[PET-MAD-S 1.6+D3(BJ) (machine-learned potential)] monoclinic Bi2Sb2SeTe5 (space group Cm): energy of formation = -0.24 eV per atom
[HSE06 hybrid DFT] MgGa (space group C2/m) (remark: doubtful: it includes the strain energy of another functional's geometry): energy of formation = -0.11 eV per atom [measured: MgGa (I41/a): formation enthalpy = -21.07 kJ/mol (derived from measured fusion and liquid mixing enthalpies, fusion and mixing calorimetry)]
[DFT-LDA] cubic BiAlH6 (space group Fm-3m): energy of formation = 0.21 eV per atom
[r2SCAN meta-GGA] TlSbP2S6 (space group P21): energy of formation = -0.41 eV per atom
[PET-OMAD-S (machine-learned potential)] monoclinic NaLiLuSbS4 (space group P2/m): energy of formation = -1.20 eV per atom
[MACE-MPA-0 (machine-learned potential)] monoclinic dicobalt triselenide (space group P21/m): energy of formation = -0.29 eV per atom
[HSE06+D3(BJ)] monoclinic C13H10N4S5 (space group C2) (remark: doubtful: it includes the strain energy of another functional's geometry): energy of formation = 0.13 eV per atom
[r2SCAN meta-GGA] tetragonal BaCa3Mg4Bi4H4 (space group I4mm): energy of formation = -0.67 eV per atom
[r2SCAN meta-GGA] Mo3Al4 (space group I4/mmm): energy of formation = -0.20 eV per atom
[SevenNet-0 (machine-learned potential)] tetragonal Pd4CuNiIn6 (space group I4/mmm): energy of formation = -0.36 eV per atom
[DFT (PBEsol)] SnSi2O6 (space group C222): energy of formation = -2.35 eV per atom
[HSE06 hybrid DFT] cubic Be3HgTe4 (space group P-43m): energy of formation = -0.38 eV per atom